DFT results

Sc7ZrN8 [P-43m] (ISPIN = 1) was studied in r2SCAN meta-GGA, where its formation energy equals -2.18 eV/atom.
LuGa2 [Cmmm] was studied in r2SCAN meta-GGA, where its formation energy equals -0.53 eV/atom.
Within r2SCANh, Rb2TaNiSe4 [Fddd] is found to have a formation energy of -1.17 eV/atom.
Within r2SCAN meta-GGA, δ-Pd2Al3 is found to have a formation energy of -0.80 eV/atom.
Within r2SCAN meta-GGA, TaNbTc2 [Fm-3m] is found to have a formation energy of -0.50 eV/atom.
Within r2SCAN meta-GGA, LiAg3O2 [Ibam] is found to have a formation energy of -0.67 eV/atom.
SmCuCd [P-62m] was studied in r2SCAN meta-GGA, where its formation energy equals -0.31 eV/atom.
Within r2SCAN+U, Gd4Mo4O11 [Pbam] is found to have a formation energy of -2.78 eV/atom.
Within r2SCAN meta-GGA, Sr3Pt2 [R-3] is found to have a formation energy of -0.81 eV/atom.
CaNiGe2 [Cmcm] was studied in DFT (PBEsol), where its formation energy equals -0.60 eV/atom.
Within r2SCAN+rVV10, Cd2SnGeAs4 [I-4] is found to have a formation energy of -0.15 eV/atom.
Rb4RuO4 [C2/m] was studied in r2SCAN meta-GGA, where its formation energy equals -1.36 eV/atom.
Within r2SCAN meta-GGA, Ag3V4O12 [P1] is found to have a formation energy of -1.89 eV/atom.
Within r2SCANh, SnGeNb2(PO4)6 [R3] is found to have a formation energy of -2.44 eV/atom.
Li2BaBi2 [I4/mmm] was studied in r2SCAN meta-GGA, where its formation energy equals -0.82 eV/atom.
Within HSE06 hybrid DFT, CaCeReH6 [F-43m] is found to have a formation energy of -0.64 eV/atom.
Within r2SCAN meta-GGA, gallium niobate [C2/m] is found to have a formation energy of -2.56 eV/atom.
Within r2SCAN+rVV10, CaAuIn [Pnma] is found to have a formation energy of -0.75 eV/atom.
Within r2SCANh, ScIn23Al8P32 [P-42m] is found to have a formation energy of -0.51 eV/atom.
Ca8La8Fe8Sn7GeO48 [P1] was studied in r2SCAN+U, where its formation energy equals -2.69 eV/atom.
Within r2SCAN+rVV10, calcite LuBO3 [R-3c] is found to have a formation energy of -3.37 eV/atom.
Ag8Bi7NbF32 [I4/mmm] was studied in r2SCAN0, where its formation energy equals -2.21 eV/atom.
Al2WO6 [P42/mnm] was studied in r2SCAN+rVV10, where its formation energy equals -2.91 eV/atom.
Within HSE06 hybrid DFT, β-bismuth tantalate is found to have a formation energy of -2.25 eV/atom.